Crystal, Symmetry, Theory, Result
Be2SrN2, #140, "an optimally tuned hybrid (PBE-based, with a spin-orbit correction)", "calculated excess of the least direct gap over the band gap, by the optimally tuned hybrid 0.13 eV"
hexagonal diamond silicon, #194, an optimally tuned hybrid (PBE-based), "calculated excess of the least direct gap over the band gap, by the optimally tuned hybrid 0.70 eV; tuned share of exact exchange at short range 20.8 %; spread of the Wannier function that it's tuned on 1.91 Å²"
Sr2LaGa11O20, Cm, "an optimally tuned hybrid (PBE-based, with a spin-orbit correction)", "calculated excess of the least direct gap over the band gap, by the optimally tuned hybrid 0.04 eV"
magnesium cyanamide, #166, an optimally tuned hybrid (PBE-based), "calculated excess of the least direct gap over the band gap, by the optimally tuned hybrid 0.80 eV; tuned share of exact exchange at short range 36.4 %; spread of the Wannier function that it's tuned on 3.23 Å²"
ZnIn2SnP4, I-42m, "an optimally tuned hybrid (PBE-based, with a spin-orbit correction)", "calculated excess of the least direct gap over the band gap, by the optimally tuned hybrid 0.00 eV"
Ruddlesden-Popper ZrBa2O4, -, "an optimally tuned hybrid (PBE-based, with a spin-orbit correction)", "calculated excess of the least direct gap over the band gap, by the optimally tuned hybrid 0.16 eV"
PdLaKO3, #12, "an optimally tuned hybrid (PBE-based, with a spin-orbit correction)", "calculated excess of the least direct gap over the band gap, by the optimally tuned hybrid 0.40 eV"
LiSi2N3, Cmc21, an optimally tuned hybrid (PBE-based), "calculated excess of the least direct gap over the band gap, by the optimally tuned hybrid 0.48 eV; tuned share of exact exchange at short range 29.5 %; spread of the Wannier function that it's tuned on 1.34 Å²"
Pb4SCl6, Cm, "an optimally tuned hybrid (PBE-based, with a spin-orbit correction)", "calculated excess of the least direct gap over the band gap, by the optimally tuned hybrid 0.05 eV"
Sr3Co(CN)3, P63/m, "an optimally tuned hybrid (PBE-based, with a spin-orbit correction)", "calculated excess of the least direct gap over the band gap, by the optimally tuned hybrid 0.36 eV"
titanium(IV) nitrate, #14, an optimally tuned hybrid (PBE-based), "calculated excess of the least direct gap over the band gap, by the optimally tuned hybrid 0.04 eV; tuned share of exact exchange at short range 33.4 %; spread of the Wannier function that it's tuned on 1.45 Å²"
ordered InTe0.5S2.5, #1, "an optimally tuned hybrid (PBE-based, with a spin-orbit correction)", "calculated excess of the least direct gap over the band gap, by the optimally tuned hybrid 0.19 eV"